crystal & system & theory & remark & coadsorption energy of the two molecules prior to reaction (negative when bound) [eV] & energy of the separated products relative to the separated reactants [eV] & best-site reaction energy including product desorption, from separated reactants to separated products (best of the sites found) [eV] & E(adsorbed products) − E(separated reactants), before desorption [eV] & energy required to desorb both gaseous products [eV] \\
\hline
β-Si3N4(0001) with 6.0 NH2 and 6.0 NH per nm² & reaction N-InMe2* + NH3 + NH3 → N-InMe(NH2)* + CH4 + NH3 (co-reactant's ligand exchange; following N-H* + InMe3 → N-InMe2* + CH4; the grafted In is bonded to one N and two NH2 of the surface), 1.50 nm² cell & rev-vdW-DF2//r2SCAN+rVV10 & not checked against measurements & -0.73 & -0.54 & -0.64 & -1.16 & 0.62 \\